Computed values

Crystal & Space group & Method & Modulus of rigidity [GPa] & Young modulus [GPa] \\
\hline
Li$_{2}$Mn$_{5}$F$_{12}$ & #12 & r²SCAN+U & 32 & 87 \\
calcium dialuminate (CaAl$_{4}$O$_{7}$) & #15 & r²SCAN & 49 & 129 \\
Cd$_{2}$MnTe$_{3}$ & #156 & r²SCAN+rVV10 & 13 & 35 \\
Bi$_{2}$InNbO$_{7}$ & #74 & r²SCAN & 71 & 185 \\
Mg$_{2}$RhZn$_{3}$ & #166 & r²SCAN+rVV10 & 57 & 145 \\
η-Ti$_{3}$Zn$_{3}$O & - & r²SCAN+rVV10 & 99 & 245 \\
In4SbSe3 & I4/mmm & r²SCAN+rVV10 & 26 & 69 \\
GdMgNi3B & P6/mmm & r²SCAN+rVV10 & 61 & 158 \\
spinel magnesium scandium sulfide & - & r²SCAN & 29 & 78 \\
YMoO$_{3}$ & #148 & r²SCAN+U & 56 & 151 \\
Sr$_{5}$In$_{2}$Bi$_{6}$ & #55 & r²SCAN+rVV10 & 21 & 52 \\
Dy$_{5}$Hg$_{2}$Bi & #140 & r²SCAN & 33 & 85 \\
Fe$_{6}$Ga$_{2}$Al & #164 & r²SCAN & 44 & 121 \\
NaZn2O(BO3) & P21/c & r²SCAN & 33 & 87 \\
ScZrN$_{2}$ & #123 & GGA-PBEsol & 180 & 434 \\
Cu$_{3}$Ag & #129 & r²SCAN & 33 & 91 \\